Q: What does DFT (r2SCAN) give for Ba2Ta2O7 (Fd-3m)?
A: The formation enthalpy is -3.15 eV/atom.

Q: What does r2SCAN+rVV10 give for Bi$_2$In$_2$Se$_5$ (bismuth indium selenide) (P$\bar{3}$m1)?
A: The formation enthalpy is -0.48 eV/atom.